Calculated properties

Compound  Symmetry  System  Method  Remark  Result
FeGa₃  P4₂/mnm  -  r2SCAN+rVV10  -  calculated largest Eg near the Fermi energy 0.577 eV; calculated energy of the lowest unoccupied state relative to the highest occupied state 0.577 eV
CuHg₂BSe₄  I4̄  -  HISS+SOC  -  calculated largest Eg near the Fermi energy 1.135 eV; calculated energy of the lowest unoccupied state relative to the highest occupied state 1.135 eV
ZrGe  Pnma  (110) surface, 6.8 Å film  PBEsol  -  N(E) within ~0.2 eV of EF 0.675 states/eV per atom
FeAl2B2  P4/mbm  Ge substituting for Al, 1 in 16  HSE06  doubtful: the cell isn't fully relaxed  N(E) within ~0.4 eV of EF 0.183 states/eV per atom; spin polarisation of the electronic states near the Fermi level -17.88 %; cell spin magnetic moment 9.309 μ_B; max. atomic spin moment ms 1.637 μ_B
GeSSe  P21/c  sheet, 1 layer  LDA  -  conduction band minimum below the vacuum level 4.0 eV
MgPtPdGe(110) surface  F4̄3m  8.8 Å thick  MS-B86bl  doubtful: it includes the strain energy of another functional's geometry  specific surface energy 0.8 J m-2
GaAlSeS  P3m1  -  PET-OMat-S+D3(BJ) (machine-learned potential)  -  atomic volume 23 Å³/atom
CaZrIr₂(110) surface  P4/mmm  11.4 Å thick  HSE03  -  electron work function 3.7 eV
WS3  Pm-3m  -  PBEsol  -  Voigt–Reuss–Hill shear modulus 43.30 GPa; modulus of elasticity (Hill average) 113.9 GPa; stiffness matrix element C11 238.4 GPa; stiffness matrix element C12 35.14 GPa; stiffness matrix element C44 22.38 GPa; VRH Poisson's ratio 0.316
KBiS₂(101̄0) surface  P3̄m1  10.5 Å thick  LAK  doubtful: it includes the strain energy of another functional's geometry  specific surface energy 0.4 J m-2
CsNaCd2Sb2  P-3m1  (11-20) surface, 9.7 Å film  LDA  -  conduction band minimum below the vacuum level 3.2 eV
MgLa₂NbO₆  R3̄  -  PBEsol+DMFT  -  calculated band-gap energy 0.4 eV